bare TiN(100) slab, reaction pyridine → C5H4N* + H* (by C-H scission, with the H going to the surface's N), in-plane cell area 1.16 nm²
functional: r²SCAN+rVV10
remark: its electronic state is in doubt
length of the new H-N bond in the product: 1.03 Å